DFT results

r2SCAN+rVV10 with HSE06 band edges predicts that Fm-3m CaTe(100) on F-43m SiC(110) has a valence offset (film less substrate) of 0.631 eV and a conduction offset (film less substrate) of 0.431 eV.

r2SCAN+rVV10 with HSE06 band edges gives Fm-3m SrF2(111) on P4/nmm BaHfN2(001) a valence offset (film less substrate) of -6.60 eV and a conduction offset (film less substrate) of 0.325 eV.

r2SCAN+rVV10 with HSE06 band edges predicts that C2/c Y2SiO5(10-1) on R-3m RbHoS2(0001) (remark: 4f levels left out) has a valence offset (film less substrate) of -2.83 eV and a conduction offset (film less substrate) of 0.577 eV.

r2SCAN+rVV10 with HSE06 band edges gives Fm-3m KCl(100) on Fm-3m CaTe(100) a valence offset (film less substrate) of -4.30 eV and a conduction offset (film less substrate) of 0.266 eV.

r2SCAN+rVV10 with HSE06 band edges gives a film of R-3c Ba$_3$W$_2$O$_9$(11-23) on Fm-3m CaF$_2$(110) a valence offset (film less substrate) of 2.77 eV and a conduction offset (film less substrate) of -1.80 eV.

r2SCAN+rVV10 with HSE06 band edges gives I41/a BaMoO4(001) on I41/amd BaCu2O2(001) a valence offset (film less substrate) of -3.32 eV and a conduction offset (film less substrate) of -0.377 eV.

r2SCAN+rVV10 with HSE06 band edges predicts that a film of I4/mmm SnF$_4$(001) on F-43m AlAs(100) has a valence offset (film less substrate) of -5.10 eV and a conduction offset (film less substrate) of -1.53 eV.

r2SCAN+rVV10 with HSE06 band edges predicts that F-43m AlP(110) on Fm-3m PbS(100) has a valence offset (film less substrate) of -0.543 eV and a conduction offset (film less substrate) of 1.28 eV.

r2SCAN+rVV10 with HSE06 band edges predicts that a film of C2/m Ga$_2$O$_3$(100) on F-43m GaN(110) has a valence offset (film less substrate) of -1.48 eV and a conduction offset (film less substrate) of -0.316 eV. Experiment gives the interface of GaN with Ga2O3 a valence band offset of 1 eV (GaN's edge is the higher, electron-beam evaporated Ga2O3, XPS) and a conduction band offset of 0.1 eV (Ga2O3's edge is the higher, polycrystalline Ga2O3, by oxidation, XPS Kraut method).

r2SCAN+rVV10 with HSE06 band edges gives a film of P4/nmm PbClF(001) on P4/nmm CaHI(001) a valence offset (film less substrate) of -1.14 eV and a conduction offset (film less substrate) of -0.764 eV.

r2SCAN+rVV10 with HSE06 band edges predicts that a film of Fm-3m LiBr(100) on Cmc2$_1$ SrBi$_2$Ta$_2$O$_9$(100) has a valence offset (film less substrate) of 0.779 eV and a conduction offset (film less substrate) of 3.18 eV.

r2SCAN+rVV10 with HSE06 band edges predicts that a film of P6$_3$mc GaN(10-10) on Imma SiB$_3$(110) has a valence offset (film less substrate) of -0.748 eV and a conduction offset (film less substrate) of 0.262 eV.

r2SCAN+rVV10 with HSE06 band edges predicts that a film of Fm-3m NaCl(100) on P-3m1 AgScSe$_2$(10-12), lattice match 2 has a valence offset (film less substrate) of -3.42 eV and a conduction offset (film less substrate) of 1.92 eV.

r2SCAN+rVV10 with HSE06 band edges predicts that a film of P-3m1 Mg$_3$Sb$_2$(10-11) on P-3m1 La$_2$O$_2$S(0001) has a valence offset (film less substrate) of 2.63 eV and a conduction offset (film less substrate) of -0.931 eV.

r2SCAN+rVV10 with HSE06 band edges predicts that a film of Fm-3m NaI(100) on Fm-3m KCl(100) has a valence offset (film less substrate) of 2.29 eV and a conduction offset (film less substrate) of 0.167 eV.

r2SCAN+rVV10 with HSE06 band edges predicts that a film of 4H SiC(0001)B on C2/m MnPS$_3$(001), lattice match 2 has a valence offset (film less substrate) of 2.01 eV and a conduction offset (film less substrate) of 2.17 eV.

r2SCAN+rVV10 with HSE06 band edges gives a film of Pmc2$_1$ ScAlN$_2$(010) [wurtzite (10-10)] on Fd-3m C(100) a valence offset (film less substrate) of -1.29 eV and a conduction offset (film less substrate) of -2.38 eV.

r2SCAN+rVV10 with HSE06 band edges gives a film of Fm-3m MgO(100) on I4/mmm Ba$_2$PbO$_4$(112), lattice match 2 a valence offset (film less substrate) of 0.669 eV and a conduction offset (film less substrate) of 4.95 eV.

r2SCAN+rVV10 with HSE06 band edges gives a film of R-3 CaPdF$_6$(01-12) on P6$_3$/mmc WSe$_2$(0001) a valence offset (film less substrate) of -3.67 eV and a conduction offset (film less substrate) of -0.654 eV.

r2SCAN+rVV10 with HSE06 band edges predicts that a film of Pnma NaMgF$_3$(001) on P2$_1$/m PbTi$_3$O$_7$(100) has a valence offset (film less substrate) of -4.23 eV and a conduction offset (film less substrate) of 2.09 eV.

r2SCAN+rVV10 with HSE06 band edges predicts that a film of Fm-3m Li$_2$O(111) on P6$_3$/mmc CuAlO$_2$(10-10) has a valence offset (film less substrate) of 0.944 eV and a conduction offset (film less substrate) of 4.11 eV.

r2SCAN+rVV10 with HSE06 band edges predicts that C2/m AlNbO4(001) on P63mc CdS(10-10) has a valence offset (film less substrate) of -2.35 eV and a conduction offset (film less substrate) of 0.570 eV.

r2SCAN+rVV10 with HSE06 band edges predicts that a film of P4$_1$2$_1$2 SiO$_2$(100) on Amm2 BaTiO$_3$(010) has a valence offset (film less substrate) of -1.43 eV and a conduction offset (film less substrate) of 2.61 eV.

r2SCAN+rVV10 with HSE06 band edges predicts that a film of P4/nmm LaOBr(001) on I4mm Pb$_2$ZrTiO$_6$(110) [perovskite (100)] has a valence offset (film less substrate) of -2.53 eV.